Simulation summary

Al-Nb co-doped m-HfO<sub>2</sub> (P21/c), 6.25 cat% Al and 6.25 cat% Nb, zero external stress, random alloy modelled by one Hf<sub>28</sub>Al<sub>2</sub>Nb<sub>2</sub>O<sub>64</sub> SQS | HSE06 | orientationally averaged static dielectric constant, clamped cell 18.2 | smallest principal static relative permittivity, strain-clamped 15.2 | median principal value of the static relative permittivity tensor, constant strain 18.8 | largest eigenvalue of the static dielectric tensor at fixed strain 20.5
Sc,Ta-codoped polar orthorhombic HfO<sub>2</sub> (Pca2₁) with 3.12% Sc and 3.12% Ta on the cation sites, zero external stress, random alloy modelled by one Hf<sub>30</sub>ScTaO<sub>64</sub> SQS | r²SCAN+rVV10 (remark: not checked against measurements) | a-axis lattice constant 5.227 angstrom | unit-cell edge b 5.013 angstrom | c-axis lattice parameter 5.039 angstrom
zinc-blende gallium phosphide, oxygen-on-phosphorus substitution, [defect] = 1×10²⁰ cm⁻³, q = -1, ignoring scattering from mobile carriers | r²SCAN + T-matrix and Boltzmann transport (remark: this method missed its lab check on dopants that give free carriers; the defect's scattering is probably a little low) | mean phonon-defect scattering rate at 0.5 THz (force-constant perturbation only) 0.036 ns⁻¹ | mean phonon-defect scattering rate at 1 THz (force-constant perturbation only) 0.67 ns⁻¹ | mean phonon-defect scattering rate at 1.5 THz (force-constant perturbation only) 5.3 ns⁻¹ | mean phonon-defect scattering rate at 2 THz (force-constant perturbation only) 59 ns⁻¹ | mean phonon-defect scattering rate at 3 THz (force-constant perturbation only) 82 ns⁻¹
MoSi<sub>2</sub>(10-11) surface reaction SiF<sub>2</sub>* → SiF* + F* (hexagonal crystal structure, Si-terminated slab) | rev-vdW-DF2 (remark: this method missed its lab check) | reaction barrier measured from the adsorbed reactant 0.31 eV | transition-state energy referenced to the vapor-phase reactant -1.83 eV
copper (Fm-3m, No. 225), Zn_Cu + O_i defect complex, 108-site supercell, pair separation 3.16 Å, 3 common host neighbors, O coordinated by 6 Cu | r2SCAN (remark: not checked against measurements) | pair binding energy (positive when binding is favorable) 0.008 eV
surface decomposition of SiI<sub>2</sub>OH* to SiIOH* + I* on the Si termination of tetragonal-phase WSi<sub>2</sub>(112) | harmonic transition-state theory on r²SCAN+rVV10//rev-vdW-DF2 (remark: the same calculation in rev-vdW-DF2 missed its lab check on barriers; the saddle has no imaginary mode on a rigid slab) | log10 of the forward rate constant in s⁻¹ at 200 °C 12.0 | log10 of the forward rate constant in s⁻¹ at 300 °C 12.0 | log10 of the forward rate constant in s⁻¹ at 400 °C 12.1 | common logarithm of the rate constant of the back reaction in s⁻¹ per site, at 300 °C and unit coverages 8.8
amorphous In-Zn mixed oxide with a molar In-to-Zn ratio of 1:1, O atom (bonded to 1 In and 3 Zn; 3.10 Å from the defect) at an O vacancy holding one H (charge +1; as H on metal; the missing O was bonded to 1 In and 3 Zn; nearest metals Zn at 1.9 Å, In at 1.9 Å, Zn at 2.1 Å, Zn at 2.6 Å and Zn at 3.3 Å) | HSE06 on r²SCAN geometries (remark: such values missed their lab check; a learned potential made the glass) | ¹⁷O C_Q -1.46 MHz
Hf<sub>0.5</sub>Zr<sub>0.5</sub>O<sub>2</sub> (polar orthorhombic Pca2₁) doped with Sr on 3.12% of the cation sublattice and charge-balanced by vacancies on 1.56% of O sites, ε<sub>biax</sub> = 0%, (001) film, one Zr<sub>16</sub>Hf<sub>15</sub>SrO<sub>63</sub> SQS, monodomain, axes: 1 long, 3 along P (P = 0 in fluorite) | r²SCAN+rVV10 (remark: not checked against measurements) | piezoelectric modulus e<sub>33</sub> -1.49 C/m² | piezoelectric modulus e<sub>31</sub> -1.44 C/m² | piezoelectric modulus e<sub>32</sub> -1.72 C/m² | piezoelectric modulus e<sub>15</sub> -0.24 C/m² | piezoelectric modulus e<sub>24</sub> 0.61 C/m²
4H-silicon carbide, fluorine-on-carbon substitution complexed with a boron-on-carbon substitution, 4H polytype, charge +1, spin 1/2, on the quasi-cubic site of C and the quasi-cubic site of C, about C1 symmetry, nucleus: Si with 2 C at 1.83 to 1.84 Å and 1 B at 1.87 Å, 3.42 Å from the atom with the most spin | HSE06 (remark: this charge is never the stable one) | net spin within the atom's Voronoi cell 0.144 electrons | s-orbital spin population in the atom's PAW sphere 0.005 electrons | spin-up minus spin-down p occupation in the atom's PAW sphere 0.051 electrons | atomic d spin population ρ<sub>d</sub> (PAW sphere) 0.003 electrons
slab model of the monoclinic ZrO<sub>2</sub> (001) surface (P21/c, free-standing, 12 cation layers), clean slab | r²SCAN+rVV10 (remark: not checked against measurements) | surface formation energy (mean of both faces) 1.83 J m⁻² | energy difference E − E<sub>m</sub> (m: bulk monoclinic P21/c phase) 256.2 meV per cation | absolute vacuum-level difference between the two surfaces 0.00 eV
reaction Ru(C<sub>2</sub>H<sub>4</sub>)(g) → Ru(g) + C<sub>2</sub>H<sub>4</sub>(g) | B2GP-PLYP-D3(BJ)//ωB97X-D3(BJ) (remark: not checked against measurements; an atom's spin-orbit lowering may be too small) | D_0 1.56 eV
hydroxylated α-cristobalite SiO<sub>2</sub>(101) (single silanols, 4.9 OH/nm²), surface O atom (bonded to H and Si, and to Si of the adsorbate; donating an H bond to O; 0.3 Å below the adsorbate-free surface's top heavy atom) beside intact adsorbed SiH2, areal coverage of 0.61 per square nanometer | r²SCAN on r²SCAN+rVV10 geometries (remark: at best metastable, as a reacted form is lower) | ground-state Bader charge of O -1.55 e | atoms-in-molecules (AIM) charge on O with the core vacancy present and its charge counted -0.94 e